Computed values

Calculations on a defect pair of an Al-on-Si substitution and antisite Si on the N sublattice in β-trisilicon tetranitride (charge +4, Cs symmetry, local vibrational mode: the 2nd highest of 3, mostly of atoms other than the defect's Al, in a phonon gap) with RPBE at r²SCAN's lattice (remark: its lab check passed, but had no case like this) yield a harm. freq. of 787 cm⁻¹.

With PBEsol, we obtain for the band of the Ge-Cl stretch of Cl bonded to Ge (one mode per cell) at the reacting site before the step SiCl2(g) + Cl* → SiCl3* (at a surface Ge atom next to Ge) on Cl-covered Si(001)-2×1 (2.4 nm² cell) a harm. freq. of 396 cm⁻¹.

Calculations on a gain peak (mostly the Si-H stretch of SiH3 bonded to O; the 2nd highest in wavenumber of 3 such) in the infrared difference spectrum (after less before, reacting groups only, field normal to the surface, 20 cm-1 line width) of the step O-H* + SiH3(NiPr2) → O-SiH3* + HNiPr2 on amorphous SiO2 with a surface OH density of 4.1 nm⁻² (computational cell 1.5 nm² in area) with r²SCAN+rVV10 (remark: such values missed their lab check in r2SCAN+rVV10; one small patch, and a learned potential made the glass; the product may have lower forms) yield a harm. freq. of 2240 cm⁻¹.